Calculated properties

tetragonal Ir₃InAl₂ (P4/mmm) / r²SCAN+SOC (remark: doubtful) / density of states N(E) averaged over approximately EF ± 0.4 eV 0.240 states/eV per atom